(101̄1)-oriented NaIn₂ surface in P6/mmm, #191, 5.5 Å thin film by PBE+D3 (remark: doubtful: it includes the strain energy of another functional's geometry) -> surface energy 0.53 J/m²